Computed values

Ru2NiYC (P4/mmm, tetragonal) was studied in r²SCAN, where its stiffness coefficient c11 equals 388 GPa, its stiffness coefficient c12 equals 146 GPa, its stiffness coefficient c13 equals 129 GPa, its stiffness coefficient c33 equals 307 GPa, its stiffness coefficient c44 equals 85.8 GPa and its stiffness coefficient c66 equals 107 GPa.
CrMn2SrF8 (Cmmm, orthorhombic) was studied in HSE06, where its magnitude of the largest Mn magnetic moment within atomic spheres equals 4.27 μ_B and its magnitude of the largest Cr magnetic moment within atomic spheres equals 3.18 μ_B.
Al2MnW (P4mm, tetragonal) was studied in r²SCAN, where its electronic density of states N(EF) with SO coupling equals 0.26 per eV per atom and its cohesion energy calculated with SO coupling equals 4.59 eV per atom.
Y6GeP2S3 (C2/m, monoclinic) was studied in r²SCAN, where its occupied P 3p band centre relative to EF equals -3.28 eV, its electron occupation of the 3p subshell per sulfur atom equals 4.7 and its occupied S 3p band centre relative to EF equals -5.04 eV.
Mg3IrIn3 (P63/mmc) was studied in r²SCAN, where its modulus of rigidity (G) equals 24.6 GPa, its Young's modulus of elasticity equals 64.1 GPa, its Poisson's ratio σ equals 0.30, its ρ equals 6.99 g/cm^3, its bulk modulus (K) equals 50.9 GPa and its universal anisotropic index equals 0.37.
Sn3Mn2O8 (C2/m, monoclinic) was studied in r2SCAN+U, where its atomic volume equals 13.0 Å3/atom.
Within r²SCAN, ZnPdY (C2/m, monoclinic) is found to have an electron occupation of the 4d subshell per yttrium atom of 2.2, an occupied Y 4d band centre relative to EF of -2.26 eV, an electron occupation of the 4d subshell per palladium atom of 9.4, an occupied Pd 4d band centre relative to EF of -3.37 eV, an electron occupation of the 3d subshell per zinc atom of 10 and an occupied Zn 3d band centre relative to EF of -7.37 eV.
ZnCuFe2 (Cmm2, orthorhombic) was studied in r²SCAN (remark: metallic, and in good metals electrons carry most of the heat), where its bulk-to-shear modulus ratio equals 2.67, its longitudinal speed of sound equals 5.21 km/s, its sound velocity vT (shear mode) equals 2.60 km/s, its Debye-averaged speed of sound equals 2.92 km/s, its Debye temperature equals 378 K and its minimum phonon thermal conductivity equals 1.1 W/(m K).
Within r²SCAN, InPtAu2 (P4/mmm, tetragonal) (remark: metallic, and in good metals electrons carry most of the heat) is found to have a bulk-to-shear modulus ratio of 11.3, a longitudinal speed of sound of 3.27 km/s, a sound velocity vT (shear mode) of 0.92 km/s, a Debye-averaged speed of sound of 1.05 km/s, a Debye temperature of 120 K and a minimum phonon thermal conductivity of 0.42 W/(m K).
Within r2SCAN shifted to the HSE06 gap, BiTiSbO6 (P312) is found to have an ordinary index no at 589 nm (E ⊥ c) of 2.32 and a RI at 589 nm (along c) of 2.29.
cesium sodium hexacyanocobaltate(III) (P2_1/c, monoclinic) was studied in r²SCAN, where its average atomic basin volume of cesium from Bader analysis equals 40.2 Å^3, its average atomic basin volume of sodium from Bader analysis equals 8.6 Å^3, its average atomic basin volume of cobalt from Bader analysis equals 7.7 Å^3, its average atomic basin volume of carbon from Bader analysis equals 10.5 Å^3 and its average atomic basin volume of nitrogen from Bader analysis equals 23.9 Å^3.
C14H12ClCuN2O4 (C2/c, monoclinic) was studied in r2SCAN+rVV10, where its average electron effective mass equals 4.10 m₀.
Within r²SCAN, TiPt2Si (Cmcm, orthorhombic) is found to have a nearest-neighbour Pt–Si distance of 2.40 Å and a nearest-neighbour Ti–Si distance of 2.65 Å.
Within r2SCAN+rVV10, C9H12BrN3O4S (P-1, triclinic) is found to have a nearest-neighbour C–H distance of 1.08 Å, a nearest-neighbour C–O distance of 1.22 Å, a nearest-neighbour C–N distance of 1.30 Å, a dNN(C–C) of 1.35 Å, a nearest-neighbour O–S distance of 1.43 Å and a nearest-neighbour C–Br distance of 1.90 Å.
CsCd3Br7 (C2/m) was studied in r2SCAN + spin-orbit coupling, where its SOC-induced valence-band spin splitting equals 0.00 meV, its coefficient α of the SOC-induced valence-band spin splitting equals 0.00 eV Å, its conduction-band spin splitting Δc equals 0.00 meV and its spin-splitting parameter α of the conduction band equals 0.00 eV Å.
Within r²SCAN, Pd21Sr2As6 (Fm-3m, cubic) is found to have a R(450 nm) of 46 %, a R(550 nm) of 53 %, a R(633 nm) of 58 % and a R(650 nm) of 59 %.